Calculated properties

## YPdIn (P-62m)
r²SCAN results
λ_dip (reflectance): 420 nm
R_min at the reflectivity dip: 42 %

## CsBaErO3 (Cmcm)
HSE results
remark: 4f levels left out
calculated E_g: 4.39 eV

## GeHfV (P4/nmm)
r²SCAN results
resistivity–mean free path product along the worst axis: 47.4 ×10⁻¹⁶ Ω m²

## Cs4FeO3 (P-1)
r2SCAN+U+rVV10 results
⟨μ_spin(Fe)⟩ including induced moments: 4 μB

## Pd(NO3)2·2H2O (P2_1/c)
r2SCAN+rVV10 results
electron DOS mass m_de: 7.6 m0
N_C (300 K): 5.2e+20 cm^-3
energy separation to the next conduction band: 0.00 eV
hole effective mass m_h*: 31 m0
DOS effective mass m*_DOS (holes): 26 m0
effective density of states at the valence band edge at 300 K: 3.2e+21 cm^-3

## ordered Cs0.5K1.5AgAs (Pm)
r2SCAN+rVV10 shifted to the HSE06 gap results
zero-frequency electronic refractive index: 2.59
high-frequency dielectric constant: 6.72
index of refraction n for 589 nm light: 3.32
long-wavelength Δn: 0.409
birefringence at a wavelength of 589 nm: 1.022
E_onset (direct absorption, α = 1/μm): 1.95 eV

## F2Ga2O4Si (Pnma)
r2SCAN shifted to the HSE06 gap results
zero-frequency electronic refractive index: 1.66
high-frequency dielectric constant: 2.76
index of refraction n for 589 nm light: 1.67
long-wavelength Δn: 0.029
birefringence at a wavelength of 589 nm: 0.030
Abbe number V_d: 78

## TaAuAl2 (P4/mmm)
r²SCAN results
enthalpy of formation: -0.33 eV atom⁻¹